amorphous gallium zinc oxide with an atomic Ga:Zn ratio of 1:2, O atom (bonded to 1 Ga and 3 Zn; 2.98 Å from the defect) at an O vacancy (charge 0; the missing O was bonded to 1 Ga and 3 Zn; nearest metals Zn at 1.7 Å, Zn at 1.8 Å, Zn at 1.9 Å, Ga at 3.0 Å and Zn at 3.2 Å)
functional: r²SCAN
remark: such values missed their lab check; a learned potential made the glass; includes a lasting rearrangement of the glass
C_Q (e²qQ/h) of ¹⁷O: -3.53 MHz
asymmetry ηQ of the quadrupole coupling tensor: 0.81